DFT results

PbZnTe2 [R-3m] by PBE -> DOS within ~0.2 eV of EF 0.179 states/eV per atom, mean carrier speed at the Fermi energy 5.603 10⁵ m/s
Nb2ZrTi2N5 [Cm], keeping the Hf2ZrTi2N5 lattice by rev-vdW-DF2 -> DOS within ~0.2 eV of EF 0.424 states/eV per atom
hcp Mg [P63/mmc], +3% biaxial strain in the (10-10) plane by PBE -> DOS within ~0.2 eV of EF 0.424 states/eV per atom, average of the two in-plane principal stresses (tension taken as positive) 1.822 GPa
Pd3In2Bi2 [C2/m] by PBEsol -> DOS within ~0.2 eV of EF 0.426 states/eV per atom
SnSbCl [P3m1], at 4 GPa by LDA (remark: doubtful) -> DOS within ~0.2 eV of EF 0.346 states/eV per atom
Cr4GaInC2 [P-6m2] by r2SCAN -> DOS within ~0.2 eV of EF 0.805 states/eV per atom
Ni5Ga2Al3 [P4/mmm] by PBEsol -> DOS within ~0.2 eV of EF 0.420 states/eV per atom
WMo [R3], (10-10)-plane biaxial strain: -2.4% by AM05 -> DOS within ~0.2 eV of EF 0.515 states/eV per atom
AlCu [Pm-3m] by AM05 -> DOS within ~0.2 eV of EF 0.315 states/eV per atom
B11 TiCu, ε_[110] = +1.5%, uniaxial by PBEsol -> DOS within ~0.2 eV of EF 0.602 states/eV per atom, mean carrier speed at the Fermi energy 3.864 10⁵ m/s, E(ε) − E(0) 1.480 meV per atom
zirconium(IV) selenide [P63/mmc] by LDA -> DOS within ~0.2 eV of EF 0.233 states/eV per atom
BaSrV2O6 [Fm-3m] by PBEsol -> DOS within ~0.2 eV of EF 0.330 states/eV per atom